DFT results

YHBrI [P63mc] by vdW-DF (remark: without LO-TO splitting) => maximum zone-center phonon frequency (no LO-TO splitting) 933 cm^-1
Li3Tl [Fm-3m], 4.5 GPa by SOGGA (remark: without LO-TO splitting) => maximum zone-center phonon frequency (no LO-TO splitting) 411 cm^-1
mercury gallium selenide (HgGa2Se4) [P-42m] by PET-OMat-S (machine-learned potential) (remark: without LO-TO splitting) => maximum zone-center phonon frequency (no LO-TO splitting) 249 cm^-1
Si4C3Ge [Pmm2] by SevenNet-0 (machine-learned potential) (remark: without LO-TO splitting) => maximum zone-center phonon frequency (no LO-TO splitting) 727 cm^-1
L12 Pt3Pb [Pm-3m] by HISS+SOC (remark: without LO-TO splitting) => maximum zone-center phonon frequency (no LO-TO splitting) 161 cm^-1
CdTiTeO6 [P312] by DFT-r2SCAN (remark: without LO-TO splitting) => maximum zone-center phonon frequency (no LO-TO splitting) 692 cm^-1
CSi3 [C2/m] by DFT-r2SCAN (remark: without LO-TO splitting) => maximum zone-center phonon frequency (no LO-TO splitting) 794 cm^-1
ZnAlNO [Pca21] by DFT-r2SCAN (remark: without LO-TO splitting) => maximum zone-center phonon frequency (no LO-TO splitting) 763 cm^-1
ZnBi2ZrO6 [R3] by DFT-r2SCAN (remark: without LO-TO splitting) => maximum zone-center phonon frequency (no LO-TO splitting) 674 cm^-1
dicobalt nitride (Co2N) [Pnnm], applied [010]–[100] shear of +5.4% by PET-OMat-S (machine-learned potential) (remark: without LO-TO splitting) => maximum zone-center phonon frequency (no LO-TO splitting) 723 cm^-1
Zr2TiS3Se3 [P3m1] by rVV10 (remark: without LO-TO splitting) => maximum zone-center phonon frequency (no LO-TO splitting) 325 cm^-1
InGaB2As3Sb [Cm] by DFT-PBEsol (remark: without LO-TO splitting) => maximum zone-center phonon frequency (no LO-TO splitting) 600 cm^-1